Calculated properties

Calculations on 4H-Ag [P63/mmc] (+2.4% biaxial strain in the (0001) plane) with vdW-DF-cx (remark: doubtful) yield an energy relative to the unstrained cell of 10.79 meV/atom. Calculations on tetragonal intermetallic MnCo4Ni3 [P-4m2, tetragonal] (+0.8% (100) biaxial strain) with MEAM (force field) yield an energy relative to the unstrained cell of 1.044 meV/atom and a mean in-plane stress, positive in tension of 1.849 GPa. With rSCAN, we obtain for WMo2Si6 [C222] (+1% biaxial strain in the (010) plane) an energy relative to the unstrained cell of 4.190 meV/atom and a mean in-plane stress, positive in tension of 5.048 GPa. With DFT-PBEsol, we obtain for tetragonal Cu2ZnO4 (copper zinc oxide) [I41/a, tetragonal] (-1% (110) biaxial strain) an energy relative to the unstrained cell of 1.102 meV/atom and a mean in-plane stress, positive in tension of -1.640 GPa. With DFT-PBE, we obtain for monoclinic InScAl2O6 (indium scandium aluminum oxide) [P21/c, monoclinic] (+1% equibiaxial strain in (001), other strain components zero) an energy relative to the unstrained cell of 1.989 meV/atom and a mean in-plane stress, positive in tension of 2.787 GPa. Calculations on an isolated sheet of TaPtS3Se (biaxial in-plane strain ε = -1%) with MACE-MPA-0 (machine-learned potential) yield an energy relative to the unstrained cell of 2.480 meV/atom and a mean in-plane stress, positive in tension of -1.167 N/m. Calculations on monoclinic PdNi3Si4 (palladium nickel silicide) [Pm, monoclinic] (ε_[100] = +0.5%, uniaxial) with GFN1-xTB (tight binding) (remark: doubtful: it relaxed to a cell whose proportions differ from the given one's by over 8%) yield an energy relative to the unstrained cell of 0.028 meV/atom and a uniaxial stress, positive in tension of 0.446 GPa. With DFT-PBEsol, we obtain for rhombohedral ScInO3 (scandium indium oxide) [R3c, rhombohedral] (+2% equibiaxial strain in (0001), other strain components zero) an energy relative to the unstrained cell of 12.54 meV/atom and a mean in-plane stress, positive in tension of 8.188 GPa. With PET-MAD-S 1.6 (machine-learned potential), we obtain for ZnSnN2 [P-6m2] (+2% uniaxial strain along [1-100], other dimensions held) an energy relative to the unstrained cell of 3.531 meV/atom and a uniaxial stress, positive in tension of 4.449 GPa. With PET-OMat-S (machine-learned potential), we obtain for HfZrC2 [R-3m] (-2.4% uniaxial strain along [1-100]) an energy relative to the unstrained cell of 9.078 meV/atom and a uniaxial stress, positive in tension of -9.588 GPa. With DFT-PBE, we obtain for orthorhombic SiGeC14 [Imm2, orthorhombic] (+1.5% (100) biaxial strain) (remark: doubtful) an energy relative to the unstrained cell of 7.758 meV/atom. With DFT-PBEsol, we obtain for PdPtCo2O4 [C2/m] (+3% biaxial strain in the (100) plane, other dimensions held) (remark: doubtful) an energy relative to the unstrained cell of 25.64 meV/atom. Calculations on Ge3Si [C2/m] (-1% biaxial strain in the (001) plane) with DFT-PBE yield an energy relative to the unstrained cell of 2.106 meV/atom and a mean in-plane stress, positive in tension of -1.457 GPa. With SevenNet-l3i5 (machine-learned potential), we obtain for RuNiAl3 [I4mm] (-1% biaxial strain in the (110) plane) an energy relative to the unstrained cell of 1.955 meV/atom and a mean in-plane stress, positive in tension of -2.367 GPa. Calculations on hexagonal TaPbSe2 (tantalum lead selenide) [P-6m2, hexagonal] (ε_[11-20] = -3%, uniaxial) with DFT (LDA) (remark: doubtful) yield an energy relative to the unstrained cell of 8.833 meV/atom. With Tersoff (force field), we obtain for rhombohedral Si3C [R3m, rhombohedral] (-4.5% [1-100] uniaxial strain, lateral dimensions fixed) an energy relative to the unstrained cell of 18.72 meV/atom and a uniaxial stress, positive in tension of -9.505 GPa. Calculations on tetragonal Hf2ZrTiO8 (hafnium zirconium titanium oxide) [I-4, tetragonal] (-2.4% (100) biaxial strain) with CHGNet 0.3.0+D3(BJ) (machine-learned potential) yield an energy relative to the unstrained cell of 12.43 meV/atom and a mean in-plane stress, positive in tension of -8.640 GPa. Calculations on tetragonal intermetallic Fe5Co4Pd [P4/m, tetragonal] (ε_[110] = -1.6%, uniaxial) with EAM (force field) yield an energy relative to the unstrained cell of 0.978 meV/atom and a uniaxial stress, positive in tension of -1.654 GPa. Calculations on monoclinic HfSnSe3Te [Cm, monoclinic] (+1% (100) biaxial strain) with PBE+D3(BJ) (remark: doubtful) yield an energy relative to the unstrained cell of 1.371 meV/atom. With PET-OMat-S (machine-learned potential), we obtain for BaCeNCl3 [Ima2] (+1.2% biaxial strain in the (001) plane) an energy relative to the unstrained cell of 1.421 meV/atom and a mean in-plane stress, positive in tension of 0.709 GPa. With PET-OMat-S (machine-learned potential), we obtain for monoclinic TaNbO5 (tantalum niobium oxide) [P21/m, monoclinic] (shear strain of +1.12% between the [100] and [010] directions) an energy relative to the unstrained cell of 0.304 meV/atom and a shear stress of 0.593 GPa. With PET-OMat-S (machine-learned potential), we obtain for MnFeGe2 [P21] (-1.6% uniaxial strain along [100]) an energy relative to the unstrained cell of 1.913 meV/atom and a uniaxial stress, positive in tension of -2.950 GPa. With DFT-PBE, we obtain for w-BN [P63mc] (-3% biaxial strain in the (0001) plane) an energy relative to the unstrained cell of 38.51 meV/atom and a mean in-plane stress, positive in tension of -36.19 GPa. Calculations on monoclinic Ir2PtNiSi4 (iridium platinum nickel silicide) [Pm, monoclinic] (+4.5% [001] uniaxial strain, lateral dimensions fixed) with SevenNet-0 (machine-learned potential) yield an energy relative to the unstrained cell of 20.24 meV/atom and a uniaxial stress, positive in tension of 9.773 GPa.